Li5S2Cl (space group P21/c); HSE06; calculated E_g (direct) 4.89 eV; calculated band gap in the presence of spin-orbit coupling 4.75 eV
ordered SrSe0.75S0.25 (space group P4/mmm); HSE06; calculated E_g (direct) 3.10 eV; calculated band gap in the presence of spin-orbit coupling 2.96 eV; calculated lowest direct energy gap with spin–orbit effects 2.96 eV
LaCr6S8 (space group R-3); HSE06; calculated E_g (direct) 0.21 eV
BaCaPtO3 (space group C2/m); HSE06; calculated E_g (direct) 2.19 eV; calculated band gap in the presence of spin-orbit coupling 1.96 eV; calculated lowest direct energy gap with spin–orbit effects 1.96 eV